Crystal & Space group & System & Method & Remark & Result & expt. \\
\hline
MgGeNb2O8 & Cm & substitutional Sn on the Nb site (site 2 of 2), 1 in every 8 substituted & DFT (PBEsol) & doubtful: two programs disagree under PBEsol & maximum local spin moment 0.624 Bohr magnetons & - \\
Y3PdAl5 & P31m & neutral Y on the Al site (9-fold site), 27-atom supercell & HSE06 hybrid DFT & - & density of electronic states g(E) within roughly 0.4 eV on either side of the Fermi level 0.338 states/eV per atom & - \\
Zr2FeAl3 & P63/mmc & - & DFT (PBEsol) & not the ground state & a 5.215 angstrom; c 8.243 angstrom & - \\
La2CuZnSi2 & P-6m2 & neutral La vacancy, vs. pure elements, 24 atoms/cell & r2SCAN meta-GGA & - & energy of formation 4.08 eV & - \\
Ca2Rh2SiGeN2 & P21/m & - & r2SCAN meta-GGA & - & heat of formation -1.01 eV/atom & - \\
Ca2AgAl7 & P4mm & neutral Ca on the Al site (site 1 of 5), vs. pure elements, 40 atoms/cell & r2SCAN meta-GGA & - & energy of formation 2.11 eV & - \\
Ruddlesden–Popper Ba3Sn2O7 & - & substitutional vanadium on the Sn site, 1 in every 4 substituted & r²SCAN+rVV10 & doubtful: it includes the strain energy of another functional's geometry & ΔE_sub -2.24 eV & - \\
chalcopyrite CuAlSe2 & - & - & GW (G₀W₀@r²SCAN) & - & theoretical largest E_g near the Fermi energy 1.904 eV; theoretical energy of the lowest unoccupied state relative to the highest occupied state 1.904 eV & band gap 2.7 eV (chalcopyrite, direct) \\
WRu2Si & - & (110) surface slab, about 8 Å thick, orientation given in the ordered crystal's axes, with cobalt in place of the outermost ruthenium & DFT (PBEsol) & - & density of electronic states g(E) within roughly 0.2 eV on either side of the Fermi level 0.753 states/eV per atom & - \\
MgZr3Co2 & P4/mmm & - & DFT (PBEsol) & - & density of electronic states g(E) within roughly 0.2 eV on either side of the Fermi level 1.005 states/eV per atom; spin polarization near the Fermi level 0.99 %; Hill-averaged shear modulus G_H 36.78 GPa; polycrystalline Young's modulus (Hill) 97.79 GPa; C11 154.7 GPa; C12 78.56 GPa & - \\
Ga4Al2P3Sb3 & Cm & Si substituting for Al (next to 4 Sb), 16.7% Si & r2SCAN meta-GGA & - & a 13.47 angstrom; lattice constant b 4.118 angstrom; c 11.58 angstrom; average nearest-neighbor distance at the 4-coordinate dopant site 2.570 angstrom; relative variation of the volume per atom -0.443 % & - \\
ScBi3Sb2Te9 & P3m1 & substitutional Sn on the Bi site (site 3 of 3), 1 in every 9 substituted & HSE06+D3(BJ) & - & theoretical largest E_g near the Fermi energy 0.388 eV; theoretical energy of the lowest unoccupied state relative to the highest occupied state 0.000 eV & - \\
Sr3RhIn3Sn2 (10-10) surface & P-62m & slab thickness = 13.3 Å & HSE06 hybrid DFT & - & vacuum work function 3.10 eV & - \\
Mg2ScTi3S8 & R-3m & Se substituting for S (next to 1 Mg and 3 Ti), 1 in 16 & r2SCAN meta-GGA & - & a 7.260 angstrom; c 18.51 angstrom; average nearest-neighbor distance at the 4-coordinate dopant site 2.599 angstrom; relative variation of the volume per atom 1.061 % & - \\
V2Co2Au & P4/mbm & neutral Co on the Au site, 30-atom supercell & DFT (PBEsol) & - & density of electronic states g(E) within roughly 0.4 eV on either side of the Fermi level 0.988 states/eV per atom; spin polarization near the Fermi level 0.18 %; net μ_spin per cell 0.294 Bohr magnetons; maximum local spin moment 0.372 Bohr magnetons & - \\
Mg5Ag4Cu & P4/mmm & - & PET-OMat-S (machine-learned potential) & without LO-TO splitting & maximum zone-center phonon frequency (no LO-TO splitting) 257 cm⁻¹ & - \\